Computed values

Compound  Case  Method  Remark  Result
a-In–Ga–Zn–O with cation ratio In:Ga:Zn = 10:1:1  In atom (bonded to 5 O; to 6 O without the defect; 2.88 Å from the defect) at an O vacancy (charge +2; the missing O was bonded to 3 In and 1 Ga; nearest metals Ga at 2.0 Å, In at 2.3 Å, In at 2.4 Å, In at 2.9 Å and In at 3.5 Å)  DFT (r2SCAN)  such values missed their lab check, which had only other elements; a learned potential made the glass; includes a lasting rearrangement of the glass  ¹¹⁵In quadrupolar coupling constant C_Q 348 MHz; η (EFG) 0.05
uncovered (110) face of molybdenum  band of the symmetric Mo-O stretch of O bonded to C and two Mo (mixed with the symmetric Mo-C stretch of C bonded to three Mo, O and W; one mode per cell) at the reacting site after the step W(CO)6 → W(CO)5* + CO*, in-plane cell area of 1.1 nm²  DFT (PBEsol)  not checked against measurements; the product may have lower forms  out-of-plane IR intensity per cell 0.2 km/mol